Simulation summary

Hf2ZrTiO8 [P2/m] (+1% uniaxial strain along [001]) was studied in SevenNet-0+D3(BJ) (machine-learned potential), where its energy relative to the unstrained cell equals 0.424 meV/atom and its uniaxial stress, positive in tension equals 1.147 GPa.

rhombohedral SnGeSe2 [R-3m] (shear strain of +5.4% between the [11-20] and [1-100] directions) was studied in rev-vdW-DF2, where its energy relative to the unstrained cell equals 8.576 meV/atom and its shear stress equals 1.961 GPa.